Simulation summary

compound, symmetry, method, magnetic moment per atom [Bohr magnetons per atom]
CuPt-ordered InAs0.5P0.5, -, r2SCAN+rVV10, 0.00
manganese(IV) oxide, Pbcn, r2SCAN+U, 0.00
LiAlO2, Ia-3d, DFT-r2SCAN, 0.00
Al4Ga3I16Tl, P2, DFT-r2SCAN, 0.00
Ir4Rh, R-3m, DFT-r2SCAN, 0.00
ordered Mg0.75Cd0.25Se, P-43m, r2SCAN+rVV10, 0.00
ordered Mg0.5Cd0.5Te, I-42d, r2SCAN+rVV10, 0.00
CuGe, Cmcm, DFT-r2SCAN, 0.00
AmCuO2, P63/mmc, r2SCAN+U, 0.00
Sr4SnBi4, P-43n, r2SCAN+rVV10, 0.00
magnesium orthovanadate, R-3m, DFT-r2SCAN, 0.00
LaAl3(BO3)4, R32, DFT-HSE06, 0.00